orthorhombic SrNi5As3 (Cmcm, orthorhombic); r²SCAN; shear modulus G: 56.5 GPa; Young's modulus (Y): 149 GPa; Poisson's coefficient ν: 0.31; mass density: 7.50 g/cm^3; bulk modulus of elasticity: 132 GPa; universal anisotropic index: 0.34